Compound	System	Functional	Remark	Reverse barrier (from the adsorbed products) [eV]
Si(111) covered by 1 ML H (one per top Si atom)	etch step (*Si)GeBr3 + H(g) → *Si• + GeHBr3(g) (H• breaking the last Ge-Si back bond, from the Ge side), lateral cell area of 1.15 nm²	rev-vdW-DF2//r2SCAN+rVV10	r2SCAN+rVV10 missed its lab check on barriers; its electronic state is in doubt; semilocal DFT tends to lower or remove radicals' barriers	0.99
α-cristobalite SiO$_2$(101) surface with 4.9 single silanols/nm²	etch step (*CH2)SiF3 + HF(g) + NH3(g) → *CH3 + NH3(g) + SiF4(g) (HF breaking the last Si-C back bond, with NH3 as the proton's relay), periodic slab with a lateral area of 1.63 nm²	HSE06-D3(BJ)//r2SCAN+rVV10 with a CCSD(T) cluster correction	r2SCAN+rVV10 missed its lab check on barriers; a barrierless path may exist; a higher saddle may lie on the way; the saddle covers only a later part of the step; the saddle covers only part of the step	1.89
(2×1) Ge(100) with one hydrogen atom chemisorbed on each atom of the surface dimers	etch step (*Ge)Ge(OH)3 + H2O(g) → *GeH + Ge(OH)4(g) (H2O breaking the last Ge-Ge back bond; once the site has reacted with 2 H2O), periodic slab with a lateral area of 1.28 nm²	HSE06-D3(BJ)//r2SCAN+rVV10 with a ωB97M-V cluster correction	r2SCAN+rVV10 missed its lab check on barriers; may include the relief of strain in an etched pit	1.57